DFT results

ordered Ba0.5Ca0.5As (P-6m2) | HSE06 | theoretical band gap 0.54 eV
Cd5HgSe4Te2 (P3m1), +4.5% [11-20] uniaxial strain, lateral dimensions fixed | M06-2X | theoretical band gap 2.81 eV